First-principles data

Within r²SCAN, diamond (Fd-3m) with N_C defects at a concentration of 2.8×10²¹ cm⁻³ (site fraction 1.56%) (periodically repeated neutral impurity with 3m point symmetry, at the pure host's r2SCAN lattice constants, SOC not included) (remark: not checked against measurements; other states lie between the host-like edges) is found to have a theoretical lowest unoccupied minus highest occupied band energy in the doped supercell over the k-point set of 1.159 eV.
Within r²SCAN, Te-doped 4H-SiC (P6₃mc, 1.3×10²¹ cm⁻³, 2.78% of Si sites substituted) (charge-neutral periodic doping, quasicubic site bonded to 4 carbon atoms, cell fixed to the undoped r2SCAN lattice, dopant site symmetry m, no spin-orbit interaction) (remark: not checked against measurements; another form is close in energy, and other methods may prefer it) is found to have a theoretical lowest unoccupied minus highest occupied band energy in the doped supercell over the k-point set of 0.411 eV.
Pb-doped Ge (Fd-3m, 6.8×10²⁰ cm⁻³, 1.56 at.% substitutional Pb) (periodic dopants in charge state q = 0, undoped lattice parameters from r2SCAN, w/o SOC, CB edge taken as Ec(L)) was studied in HSE06 on r²SCAN geometries (remark: not checked against measurements; other states lie between the host-like edges), where its theoretical lowest unoccupied minus highest occupied band energy in the doped supercell over the k-point set equals 0.627 eV.
Within HSE06 on r²SCAN geometries, 4H-SiC (P63mc) with Te on 2.78% of the C sites (1.3×10²¹ cm⁻³) (periodic array of neutral dopants, site beside 4 Si (hexagonal), at the undoped r2SCAN lattice, site symmetry m, no spin-orbit coupling) (remark: not checked against measurements; another form is close in energy, and other methods may prefer it) is found to have a theoretical lowest unoccupied minus highest occupied band energy in the doped supercell over the k-point set of 0.713 eV.
Within LAK on r²SCAN geometries, Ge-doped 4H-SiC (P6₃mc, 1.3×10²¹ cm⁻³, 2.78% of Si sites substituted) (neutral dopants periodically arranged on hexagonal sites (4 C neighbors, symmetry 3m), undoped lattice constants from r2SCAN, SOC omitted) (remark: not checked against measurements; another form is close in energy, and other methods may prefer it) is found to have a theoretical lowest unoccupied minus highest occupied band energy in the doped supercell over the k-point set of 3.015 eV.
Mo-doped β-Ga2O3 (C2/m, 4.17% of Ga sites substituted, 1.6×10²¹ cm⁻³) (neutral dopants periodically arranged on sites with 6-fold oxygen coordination, undoped lattice constants from r2SCAN, SOC omitted) was studied in TASK on r²SCAN geometries (remark: not checked against measurements; other states lie between the host-like edges), where its theoretical lowest unoccupied minus highest occupied band energy in the doped supercell over the k-point set equals 1.251 eV.
Within HSE06 on r²SCAN geometries, 4H-SiC (P63mc) with Sn on 6.25% of the C sites (3.0×10²¹ cm⁻³) (periodic array of neutral dopants, site beside 4 Si (hexagonal), at the undoped r2SCAN lattice, site symmetry 3m, no spin-orbit coupling) (remark: not checked against measurements; another form is close in energy, and other methods may prefer it; a negative gap means that bands overlap; the doped cell is a semimetal) is found to have a theoretical lowest unoccupied minus highest occupied band energy in the doped supercell over the k-point set of -0.840 eV.
Within HSE06 on r²SCAN geometries, β-Ga2O3 (C2/m) with Sb on 4.17% of the Ga sites (1.6×10²¹ cm⁻³) (periodic array of neutral dopants, site beside 6 O, at the undoped r2SCAN lattice, site symmetry m, no spin-orbit coupling) (remark: not checked against measurements; another form is close in energy, and other methods may prefer it) is found to have a theoretical lowest unoccupied minus highest occupied band energy in the doped supercell over the k-point set of 1.905 eV.